Computed values

* Ag2ZnSnTe4 (I-4), temperature: 120: HSE06 highest principal lattice thermal conductivity at 120 K from the Peierls–Boltzmann equation with the HSE06 hybrid functional 5.87 W/mK, average isotopically pure lattice thermal conductivity at 120 K (BTE, HSE06) 5.83 W/mK, four-phonon scattering fraction for heat-carrying phonons at 120 K (BTE, HSE06) 11.4 %, phonon mean free path at 50% cumulative lattice thermal conductivity at 120 K (BTE, HSE06) 441.0 nm, phonon thermal conductivity along a at 120 K from the BTE with HSE06 force constants 5.87 W/mK, HSE06 phonon thermal conductivity in the b direction at 120 K from Boltzmann transport theory 5.87 W/mK